Simulation summary

Nb_i in a-SiN:H ([H] = 20 at.%) (mean over the most stable site of each cell) was studied in r²SCAN (remark: not checked against measurements; the glass is a bond-switching model; the guest binds to a flaw of the glass in some cells), where its (2+/3+) triple donor level above the valence band equals 0.60 eV.